Calculated properties

Within DFT (r2SCAN), the cesium tin phosphide CsSnP (space group R3m) is found to have a volume of 34 Å³/atom.
Ti5Cr intermetallic (space group Cmmm) was studied in AM05, where its density of states within about 0.2 eV of the Fermi level equals 1.308 states/eV per atom.
NiAl2 (space group Cmmm) was studied in hybrid DFT (HSE06) (remark: without LO-TO splitting), where its highest zone-center phonon equals 404 cm-1.
Within PET-OMat-S (machine-learned potential), VTiSiC3 (space group P3m1) (at 3 GPa) (remark: without LO-TO splitting) is found to have a highest zone-center phonon of 780 cm-1.
Within DFT (PBEsol), Ga3AlN3P (space group P3m1) (remark: without LO-TO splitting) is found to have a highest zone-center phonon of 703 cm-1.
In2Al2S2TeSe (space group Pm) was studied in DFT (PBEsol), where its volume equals 24 Å³/atom.
Within DFT (PBEsol), Lu3N2 (space group P-3m1) (on the lattice of Sc3N2) is found to have a resistivity from phonons at 300 K (in the basal plane) of 9.442 μΩ cm, a resistivity from phonons at 300 K (along c) of 41.21 μΩ cm, an electron-phonon coupling constant λ of 0.182 and an electrons' mean free path at 300 K of 15.41 nm.
Within DFT (PBEsol), SiO2 (space group C222_1) (shear strain of +2.4% between the [100] and [010] directions) is found to have an energy relative to the unstrained cell of 0.510 meV/atom and a shear stress of 0.510 GPa.
Within hybrid DFT (HSE06), HfSi2C3 (space group Imm2) is found to have a calculated smallest direct gap of 1.224 eV and a hole mass (harmonic mean over directions) of 0.906 m_e.
Within hybrid DFT (HSE06), AuGaSe2 (space group I-42d) (remark: doubtful: the gap is so narrow that the bands may be inverted) is found to have a hole mass (harmonic mean over directions) of 0.086 m_e.
Sr2Ag6AlGa3 intermetallic (space group P-6m2) was studied in PET-OMat-S (machine-learned potential) (remark: without LO-TO splitting), where its highest zone-center phonon equals 268 cm-1.
Within DFT (PBEsol), thortveitite (Sc2Si2O7) (space group C2/m) (remark: without LO-TO splitting) is found to have a highest zone-center phonon of 1129 cm-1.
Within HSE06+D3, tetradymite (Te2Bi2S) (space group R-3m) is found to have a density of 7.450 g/cm³, a mean distance to the nearest neighbour of 3.005 Å, a lattice constant a of 4.239 Å, a lattice constant c of 30.30 Å and a mean distance from the Bi site to its 6 nearest neighbours of 3.006 Å. Experiment gives it a density of 7.5 g/cm³ (tetradymite, natural mineral) and a = 4.238, c = 29.589 Å (tetradymite).
CsKCd2AsP (space group C2/m) was studied in rev-vdW-DF2 (remark: doubtful: it includes the strain energy of another functional's geometry), where its formation energy equals -0.4 eV/atom.
Within DFT (r2SCAN), the strontium molybdenum fluoride SrMoF6 (space group I4/m) (+1% uniaxial strain parallel to [110]) (remark: doubtful: the run may have ended in a false, metastable or unconverged electronic or spin state) is found to have a lowest optical phonon at the zone centre (negative if imaginary) of -1739 cm⁻¹.
Sr6Mg3Zn2Cu intermetallic (space group Cmmm) was studied in DFT (PBEsol), where its bulk modulus equals 25 GPa.
HgZn3Se2Te2 (space group P3m1) was studied in SevenNet-0+D3(BJ) (machine-learned potential), where its formation energy equals -0.4 eV/atom.
HfIrCuAl (space group F-43m) was studied in DFT (r2SCAN), where its resistivity at 300 K equals 55 μΩ cm.
Mo3Co3Al2 intermetallic (space group R32) was studied in SG4, where its density of states within about 0.2 eV of the Fermi level equals 0.872 states/eV per atom.
Within r2SCAN+rVV10, SrNiSO6 (space group P312) is found to have a hole mass (harmonic mean over directions) of 2.456 m_e.
the magnesium cadmium zinc oxide MgCd2ZnO4 (space group Imma) was studied in DFT (PBEsol), where its electron effective mass equals 0.17 m_e.
Within r2SCAN+D3(BJ), AlSeCl (space group P3m1) is found to have a highest zone-centre vibration of the computed cell of 572.8 cm⁻¹.
Within DFT (PBEsol), BiAsTe3 (space group P21/m) is found to have a lowest optical phonon at the zone centre (negative if imaginary) of 27.37 cm⁻¹.
Within optPBE-vdW, NbPt3 intermetallic (space group Pm-3m) (with the lattice vectors of NbRh3) is found to have a density of states within about 0.2 eV of the Fermi level of 1.272 states/eV per atom and a mean Fermi velocity of 2.682 10⁵ m/s.
TaAsO5 (space group P4/nmm) was studied in DFT (r2SCAN) (remark: without LO-TO splitting), where its highest zone-center phonon equals 1017 cm-1.
Within hybrid DFT (HSE06), Ba2Mn4Pb3Ge (space group Amm2) (remark: not the ground state) is found to have a formation energy of -0.3 eV/atom.
Within DFT (r2SCAN), Al2WMo intermetallic (space group Fm-3m) is found to have a lowest optical phonon at the zone centre (negative if imaginary) of 99.20 cm⁻¹.
Within DFT (r2SCAN), Ag3NbS2Te2 (space group C2) (remark: without LO-TO splitting) is found to have a highest zone-center phonon of 397 cm-1.
CsB2NbO6 (space group R-3m) was studied in DD-r2SCANH, where its calculated band gap equals 5.3 eV.
Within r2SCAN+rVV10, Ba3PbTa2O9 (space group P-3m1) (remark: doubtful: it includes the strain energy of another functional's geometry) is found to have a formation energy of -3.1 eV/atom.
Ba4Zn2SbAsBi2 (space group Cm) was studied in PET-OMAD-S (machine-learned potential) (remark: without LO-TO splitting), where its highest zone-center phonon equals 211 cm-1.
Within PET-OMat-S (machine-learned potential), MgBeSn2P2As2 (space group P1) (under biaxial strain of +3% in the (001) plane, other dimensions fixed) is found to have a lowest optical phonon at the zone centre (negative if imaginary) of 80.89 cm⁻¹.